DFT results

rVV10 predicts that Hf2Co21B6 [Fm-3m] has a total magnetic moment per atom of 0.67 μ_B/atom.
DFT (LDA) predicts that TiYO3 [P3m1] (at a pressure of 20 GPa) has a total magnetic moment per atom of 0.15 μ_B/atom. When TiYO3 (phase not stated) at ambient pressure is measured, the saturation moment per atom is 0.168 μB (single crystal, 4.2 K).
DFT (PBEsol) gives a sheet of CrTe2 (uniaxial strain ε_xx = +1.6%, x ∥ shortest lattice vector) a total magnetic moment per atom of 0.79 μ_B/atom.
DFT (r2SCAN) predicts that ThFe4Al8 [I4/mmm] has a total magnetic moment per atom of 0.51 μ_B/atom.